Computed values

According to Meep, on r2SCAN+D4, HfMgTe<sub>2</sub>IBr in P3m1 (gap: own, wavelength: 193, period: 100, width: 30, height: 150) has a wire-grid PER at 193 nm of 39.2 dB and a TM transmittance of the wire-grid polarizer at 193 nm of 26 %.

According to Meep, on r2SCAN with the gap of HSE06, WCrNi<sub>2</sub>O<sub>8</sub> in P2 has a wire-grid PER at 193 nm of 25.8 dB and a TM transmittance of the wire-grid polarizer at 193 nm of 28 %.

According to Meep, on r2SCAN with the gap of HSE06, HfGeI6 in R3 has a wire-grid PER at 193 nm of 23.1 dB and a TM transmittance of the wire-grid polarizer at 193 nm of 28 %.

At the Meep, on r2SCAN level, Cu2SnS2Cl2 in R-3m shows a wire-grid PER at 193 nm of 29.0 dB and a TM transmittance of the wire-grid polarizer at 193 nm of 30 %.